Simulation summary

Task: estimate the PBEsol ΔSCF on r2SCAN+rVV10 geometries result for a surface Mo atom (bonded to 10 Mo, and to 2 O and Ru of the adsorbate; 0.2 Å above the adsorbate-free surface's top heavy atom) beside reacted RuO4 (split into ORu (on Mo) and 3 × O (on Mo)) on pristine Mo(110) (coverage 0.89 per nm²) (remark: its lab check passed, but had no case like this; other products may be lower).
Answer: Mo 3d5/2 core-level binding energy relative to E<sub>F</sub> (calibrated against one experimental peak) 228.17 eV and Mo 3d5/2 CLS relative to the substrate component 0.27 eV